Simulation summary

## α-cristobalite SiO2(101) with 4.9 single silanols per nm², reaction O-AlH2(NEtMe2)* + NH3 → O-AlH(NH2)(NEtMe2)* + H2 (co-reactant's ligand exchange; following O-H* + AlH3(NEtMe2) → O-AlH2(NEtMe2)* + H2; the grafted Al is bonded to one O of the surface), 1.63 nm² cell
HSE06-D3(BJ)//r²SCAN+rVV10 results
calculated band gap of the thin slab before the reaction step (surface states included): 6.37 eV
energy of the slab's highest occupied state with respect to vacuum prior to reaction: -7.16 eV
E_LUMO − E_vac of the slab before reaction: -0.79 eV
calculated band gap E_g of the thin slab with surface states at the transition-state geometry: 6.44 eV
calculated thin-slab band gap with surface states for the product surface after any gaseous product has desorbed: 6.09 eV
highest occupied level of the slab relative to the vacuum level after the reaction and removal of any gaseous product: -6.74 eV

## β-Si₃N₄(0001) surface with 6.0 NH₂/nm² and 6.0 NH/nm², reaction N-GaEt2* + NH3 + NH3 → N-GaEt(NH2)* + C2H6 + NH3 (co-reactant's ligand exchange; following N-H* + GaEt3 → N-GaEt2* + C2H6; the grafted Ga is bonded to one N and one NH2 of the surface), calculated in a cell of 1.50 square nanometers
HSE06-D3(BJ)//r²SCAN+rVV10 results
calculated band gap of the thin slab before the reaction step (surface states included): 4.34 eV
energy of the slab's highest occupied state with respect to vacuum prior to reaction: -5.21 eV
E_LUMO − E_vac of the slab before reaction: -0.87 eV
calculated band gap E_g of the thin slab with surface states at the transition-state geometry: 3.74 eV

## Ge(100)-(2×1), with one H on each dimer atom, etch step (*Ge)2(*GeH)Ge(OCH3) + HCl(g) → (*Ge)2GeCl(OCH3) + *GeH2 (HCl breaking the Ge-Ge dimer bond), 1.28 nm² cell
HSE06-D3(BJ)//r²SCAN+rVV10 results
remark: its k-points omit Γ, so the gap may be too wide
calculated initial thin-slab band gap including surface states: 1.74 eV
energy of the highest occupied state of the initial slab, referenced to vacuum: -5.20 eV
vacuum-aligned LUMO level of the starting slab: -3.45 eV
calculated energy gap E_g of the thin slab with its surface states at the transition state: 1.66 eV
calculated band gap of the thin slab with adsorbed products, including surface states: 1.85 eV

## H-terminated Si(100)-(2×1) with one H per dimer atom, reaction Si-H* + WCl5 → Si-WCl4* + HCl (ligand exchange on a hydrogen-ended surface), calculated in a cell of 1.18 square nanometers
HSE06-D3(BJ)//r²SCAN+rVV10 results
remark: its k-points omit Γ, so the gap may be too wide
calculated band gap of the thin slab before the reaction step (surface states included): 2.12 eV
energy of the slab's highest occupied state with respect to vacuum prior to reaction: -5.50 eV
E_LUMO − E_vac of the slab before reaction: -3.38 eV
calculated band gap E_g of the thin slab with surface states at the transition-state geometry: 0.95 eV
calculated thin-slab band gap with surface states for the product surface after any gaseous product has desorbed: 1.14 eV
highest occupied level of the slab relative to the vacuum level after the reaction and removal of any gaseous product: -5.75 eV

## (100) surface of Si₀.₅Ge₀.₅ in the 2×1 reconstruction with one Cl at each end of every dimer, etch step (*Ge)(*Si)GeCl2 + HCl(g) → (*Ge)GeCl3 + *SiH (HCl breaking the Ge-Si back bond; once the site has reacted with 1 Cl2), the Ge atom with initial neighbours Cl 2.18 Å, Cl 2.27 Å, Si 2.44 Å, Ge 2.52 Å, cleaving its 2.44 Å bond, 1.22 nm² slab cell
HSE06-D3(BJ)//r²SCAN+rVV10 results
remark: includes the strain of a crowded layer; its k-points omit Γ, so the gap may be too wide; one random arrangement of the alloy
calculated initial thin-slab band gap including surface states: 1.84 eV
energy of the highest occupied state of the initial slab, referenced to vacuum: -6.55 eV
vacuum-aligned LUMO level of the starting slab: -4.70 eV
calculated electronic band gap of the thin slab model at the end of the step, including surface states, with any evolved gas removed: 1.90 eV
highest occupied energy level of the slab relative to vacuum after the reaction step and removal of any gaseous product: -6.69 eV
bottom of the slab's unoccupied states relative to vacuum at the end of the step, with any evolved gas removed: -4.79 eV